Calculated properties

| Crystal | Symmetry | Case | Functional | Isotropic ¹¹B hyperfine coupling constant [MHz] | Dipolar hyperfine coupling T of ¹¹B (A∥ = a_iso + 2T) [MHz] | ¹¹B nuclear quadrupole coupling eQV_zz/h [MHz] | N↑ − N↓ in the atom's Voronoi cell [electrons] |
|---|---|---|---|---|---|---|---|
| h-BN | P6₃/mmc | B on the N site complexed with N on the B site, at the measured lattice, charge +1, spin 1/2, about Cs symmetry, nucleus: B with 2 N at 1.38 to 1.41 Å and 1 B at 1.69 Å, 2.41 Å from the atom with the most spin | DD-PBE0 on HSE06 geometries | -8.42 | -1.84 | 4.32 | 0.025 |